Calculated properties

Within r2SCAN meta-GGA, In2S (space group #63) is found to have a d_max from S to its first coordination shell of 2.979 Å.
Sn5S2Te3 (space group Cm) (+1% biaxial strain in the (001) plane) was studied in GGA-PBEsol, where its d_max from S to its first coordination shell equals 3.038 Å and its perpendicular strain ε_⊥ along the (001) normal equals -0.941 %.
Within r2SCAN+D3(BJ), WSCl4 (space group #2) is found to have a d_max from S to its first coordination shell of 2.082 Å.
Within HSE06 hybrid DFT, RaS2 (space group C2/c) (+1.6% biaxial strain in the (001) plane) is found to have a d_max from S to its first coordination shell of 2.108 Å and a perpendicular strain ε_⊥ along the (001) normal of -1.518 %.
Within r2SCAN meta-GGA, InS (space group #58) (-3.6% equibiaxial strain in (100)) is found to have a d_max from S to its first coordination shell of 2.528 Å and a perpendicular strain ε_⊥ along the (100) normal of 7.494 %.
Cu3TaS2Te2 (space group #35) was studied in r2SCAN meta-GGA, where its d_max from S to its first coordination shell equals 2.363 Å.
Within GGA-PBEsol, Ac4Se3STe2 (space group #8) (uniaxial strain ∥ [010]: -0.5%) is found to have a d_max from S to its first coordination shell of 3.015 Å and a mean transverse strain ε_trans of 0.204 %.
HfSn2S5Se (space group Cm) (-1.5% uniaxial strain along [001]) was studied in r2SCAN+D3(BJ), where its d_max from S to its first coordination shell equals 2.624 Å and its mean transverse strain ε_trans equals 0.414 %.
Within r2SCAN meta-GGA, PbSnSSe (space group #10) (+1.6% equibiaxial strain in (010)) is found to have a d_max from S to its first coordination shell of 3.081 Å and a perpendicular strain ε_⊥ along the (010) normal of -1.173 %.
SnPtS2Se2 (space group #12) (uniaxial strain ∥ [001]: -0.8%) was studied in r2SCAN+D3(BJ), where its d_max from S to its first coordination shell equals 2.555 Å and its mean transverse strain ε_trans equals 0.272 %.
Sc2S2Te (space group #71) (+4.5% equibiaxial strain in (100)) was studied in r2SCAN meta-GGA, where its d_max from S to its first coordination shell equals 2.692 Å and its perpendicular strain ε_⊥ along the (100) normal equals -2.100 %.
Within r2SCAN meta-GGA, FeSeS (space group Pmn21) is found to have a d_max from S to its first coordination shell of 2.382 Å.
Within r2SCAN meta-GGA, Na2Pb2S3 (space group #12) (uniaxial strain ∥ [001]: +0.75%) is found to have a d_max from S to its first coordination shell of 3.054 Å and a mean transverse strain ε_trans of -0.177 %.
Within r2SCAN meta-GGA, Cu3AsS4 (space group #31) (+1% equibiaxial strain in (100)) is found to have a d_max from S to its first coordination shell of 2.308 Å and a perpendicular strain ε_⊥ along the (100) normal of -0.781 %.
Within r2SCAN+D3(BJ), HfZrS3Te (space group Cm) (+0.75% biaxial strain in the (100) plane) is found to have a d_max from S to its first coordination shell of 2.588 Å and a perpendicular strain ε_⊥ along the (100) normal of -0.350 %.
Within r2SCAN+D3(BJ), Al2S3 (space group #12) (-2% equibiaxial strain in (001)) is found to have a d_max from S to its first coordination shell of 2.295 Å and a perpendicular strain ε_⊥ along the (001) normal of 1.076 %.